Relaxed structures from a DFT study of the reaction SiH4* → SiH3* + H* on Si-terminated tetragonal MoSi2(112) precovered with 4.0 PF3 per nm²

They can include metastable forms and reference structures, such as a clean host or a free molecule. Learned potentials proposed many of the starting structures, and made any amorphous part.

A slab (F15Mo24P5Si60), relaxed in rev-vdW-DF2 with the first 48 atoms held:
104
Lattice="12.8556 0 0 -3.222 9.6417 0 0 0 25" pbc="T T F"
Si 3.178 3.18 6
Si 9.606 3.18 6
Si -0.039 6.394 6
Si 6.389 6.394 6
Si 3.172 9.608 6
Si 9.6 9.608 6
Si 5.609 2.397 6.673
Si 12.036 2.397 6.673
Si 2.392 5.611 6.673
Si 8.82 5.611 6.673
Si -0.825 8.825 6.673
Si 5.603 8.825 6.673
Mo 1.581 1.583 7.321
Mo 8.009 1.583 7.321
Mo 4.793 4.797 7.321
Mo 11.22 4.797 7.321
Mo 1.576 8.011 7.321
Mo 8.004 8.011 7.321
Si 3.982 0.769 7.968
Si 10.41 0.769 7.968
Si 0.765 3.983 7.968
Si 7.193 3.983 7.968
Si 3.977 7.197 7.968
Si 10.404 7.197 7.968
Si 3.196 3.199 8.641
Si 9.624 3.199 8.641
Si -0.02 6.413 8.641
Si 6.407 6.413 8.641
Si 3.191 9.627 8.641
Si 9.619 9.627 8.641
Mo 5.597 2.385 9.289
Mo 12.024 2.385 9.289
Mo 2.38 5.599 9.289
Mo 8.808 5.599 9.289
Mo -0.836 8.813 9.289
Mo 5.591 8.813 9.289
Si 1.57 1.571 9.937
Si 7.997 1.571 9.937
Si 4.781 4.785 9.937
Si 11.209 4.785 9.937
Si 1.564 7.999 9.937
Si 7.992 7.999 9.937
Si 4 0.787 10.609
Si 10.428 0.787 10.609
Si 0.784 4.001 10.609
Si 7.212 4.001 10.609
Si 3.995 7.215 10.609
Si 10.423 7.215 10.609
Mo 3.208 3.153 11.297
Mo 9.606 3.234 11.334
Mo -0.046 6.43 11.345
Mo 6.389 6.379 11.262
Mo 9.629 9.572 11.282
Mo 6.39 0.016 11.375
Si 5.562 2.468 11.776
Si 2.404 5.59 11.832
Si 8.732 5.696 11.841
Si -0.896 8.864 11.788
Si 12.039 2.34 11.912
Si 5.622 8.798 11.996
Si -1.465 4.709 12.491
Si 8.234 1.593 12.645
Si 1.713 7.963 12.571
Si 1.591 1.537 12.705
Si 4.809 4.781 12.662
Si 7.988 7.988 12.808
Mo 0.857 3.957 13.12
Mo 4.012 7.153 13.123
Mo 10.513 0.76 13.154
Mo 4.019 0.791 13.345
Mo 7.145 4.057 13.276
Mo 10.421 7.148 13.332
Si 6.331 6.43 13.835
Si 3.141 3.117 13.865
Si 9.502 4.621 13.885
Si 9.637 9.579 13.857
Si 6.231 1.87 13.957
Si -0.037 6.036 14.025
Si -0.262 8.289 13.982
Si 3.282 9.271 14.058
Si 2.746 5.388 14.349
Si -0.449 2.233 14.455
Si 6.123 8.637 14.78
Si 9.909 2.461 14.854
P 6.916 4.196 15.603
P 3.815 0.826 15.691
P 10.146 7.168 15.673
F 5.494 4.485 16.264
F 2.41 1.098 16.368
F 8.822 7.663 16.379
F 7.261 2.943 16.538
F 7.711 5.242 16.491
F -1.72 8.079 16.534
F 4.636 1.859 16.578
F 10.381 5.863 16.557
F 0.983 9.192 16.565
P 2.427 5.256 16.708
P 11.111 2.474 16.796
F 1.141 5.975 17.245
F 11.726 1.127 17.343
F -0.711 3.569 17.303
F 2.361 3.916 17.516
F 3.51 6.032 17.524
F 10.105 2.704 18.011
